First-principles data

With r2SCAN+rVV10, we obtain for a TiO₂/SiO₂ superlattice (anatase structure, (100) orientation) (fully relaxed P2/m cell, repeat of 2 + 2 cation layers) (remark: not checked against measurements) a mean bond distance around Ti of 1.899 angstrom, a shortest nearest-neighbour bond length at Ti sites of 1.775 angstrom, an effective coordination number (ECN) of titanium of 5.2, a largest deviation of Ti from its ideal lattice site of 0.41 angstrom, a mean bond distance around Si of 1.739 angstrom and a shortest nearest-neighbour bond length at Si sites of 1.643 angstrom. With r2SCAN+rVV10, we obtain for the anatase polymorph of TiO₂ with 2 Y and 1 W incorporated substitutionally at Ti sites for every 16 formula units (lowest-energy configuration found, zero stress, space group P1) (remark: not checked against measurements) a mean bond distance around Ti of 1.938 angstrom, an effective coordination number (ECN) of titanium of 5.6, a mean bond distance around W of 1.890 angstrom, an effective coordination number (ECN) of tungsten of 5.6, a mean bond distance around Y of 2.206 angstrom and an effective coordination number (ECN) of yttrium of 5.8. With r2SCAN+rVV10, we obtain for rutile-type TiO₂ with 1 Dy on the Ti sublattice and 1 F on the O sublattice per 16-formula-unit cell (lowest-energy configuration found, relaxed to zero stress, space group Cm) (remark: not checked against measurements; the rutile cell can't hold a distortion that may lower it) a mean bond distance around Ti of 1.947 angstrom, a shortest nearest-neighbour bond length at Ti sites of 1.825 angstrom, an effective coordination number (ECN) of titanium of 5.7, a largest deviation of Ti from its ideal lattice site of 0.16 angstrom, a mean bond distance around Dy of 2.191 angstrom and a shortest nearest-neighbour bond length at Dy sites of 2.163 angstrom. Calculations on anatase-phase TiO₂ doped with 3 Ti-site and 1 interstitial B per 16-formula-unit cell (lowest-energy configuration found, zero stress, space group P1) with r2SCAN+rVV10 (remark: not checked against measurements) yield a mean bond distance around Ti of 1.928 angstrom, a shortest nearest-neighbour bond length at Ti sites of 1.762 angstrom, an effective coordination number (ECN) of titanium of 5.4, a largest deviation of Ti from its ideal lattice site of 0.51 angstrom, a mean bond distance around B of 1.397 angstrom and a shortest nearest-neighbour bond length at B sites of 1.336 angstrom.